DFT results

According to MS-B86bl, Cu substituting for Al in Fe2Al3Si [Fd-3m] (1 in 12) has a D(E) averaged from about 0.4 eV below to about 0.4 eV above EF of 0.532 states/eV per atom. According to WC, Ti4ZnN3 [P63/mmc] has a D(E) averaged from about 0.4 eV below to about 0.4 eV above EF of 0.476 states/eV per atom. According to r²SCAN+SOC, monoclinic Sr2CaPt7Si2 [C2/m] has a D(E) averaged from about 0.4 eV below to about 0.4 eV above EF of 0.345 states/eV per atom. According to SG4, hexagonal Cu3Sn [P63/mmc] has a D(E) averaged from about 0.4 eV below to about 0.4 eV above EF of 0.262 states/eV per atom. According to DFT (PBEsol), the neutral V_Hf defect (site 2 of 2) in tetragonal Hf3Ti2N5 [I4/mmm] (50-site supercell) has a D(E) averaged from about 0.4 eV below to about 0.4 eV above EF of 0.356 states/eV per atom. At the HISS level, tetragonal Ti4PdAu [P4/mmm] shows a D(E) averaged from about 0.4 eV below to about 0.4 eV above EF of 0.419 states/eV per atom. At the r2SCAN meta-GGA level, a neutral Fe vacancy (next to 4 Fe, 7 Ni and 1 Pt) in Fe6PtNi5 [Cmmm] (36-atom cell) shows a D(E) averaged from about 0.4 eV below to about 0.4 eV above EF of 0.628 states/eV per atom, a near-EF spin polarization of -56.14 %, a total magnetization of the cell of 61.09 μB and a highest spin moment of any atom of 3.167 μB. At the r2SCAN meta-GGA level, the Ca_Y defect in monoclinic YRu2CP [C2/c] (1 of 6 replaced) shows a D(E) averaged from about 0.4 eV below to about 0.4 eV above EF of 0.368 states/eV per atom. According to mBEEF, Mg2IrCuO6 [R3] has a D(E) averaged from about 0.4 eV below to about 0.4 eV above EF of 0.572 states/eV per atom. At the r2SCAN meta-GGA level, rhombohedral BaSrCd2 [R3m] shows a D(E) averaged from about 0.4 eV below to about 0.4 eV above EF of 0.894 states/eV per atom. In the lab, UPS (P4/nmm) shows an ordered moment of 1.6 μB (ZrSiS type, for U). According to optB88-vdW+SOC, UPS [P4/nmm] has a D(E) averaged from about 0.4 eV below to about 0.4 eV above EF of 1.401 states/eV per atom, a highest spin moment of any atom of 1.240 μB and a maximum absolute local orbital moment of 1.614 μB. According to BEEF-vdW, monoclinic HfTi2Ni2Si3 [Pm] has a D(E) averaged from about 0.4 eV below to about 0.4 eV above EF of 0.832 states/eV per atom. At the r2SCAN meta-GGA level, the Sc_Cr defect in A15 Cr3Rh (1 of 24 replaced) (remark: doubtful) shows a D(E) averaged from about 0.4 eV below to about 0.4 eV above EF of 0.928 states/eV per atom, a near-EF spin polarization of 3.85 %, a total magnetization of the cell of 3.975 μB and a highest spin moment of any atom of 2.954 μB. According to HSEsol, the neutral Ag_Te defect (next to 4 Ni) in tetragonal AgNi5Te8 [I-4m2] (28-site supercell) has a D(E) averaged from about 0.4 eV below to about 0.4 eV above EF of 0.418 states/eV per atom. At the HSE06 hybrid DFT level, the Lu_Sc defect (14-fold site) in rhombohedral Sc4PtPd2Zn [R-3m] (1 of 16 replaced) shows a D(E) averaged from about 0.4 eV below to about 0.4 eV above EF of 0.512 states/eV per atom. According to vdW-DF2, the neutral Ru_i defect in orthorhombic RuAgSn4 [Fmmm] (24-site supercell) has a D(E) averaged from about 0.4 eV below to about 0.4 eV above EF of 0.377 states/eV per atom.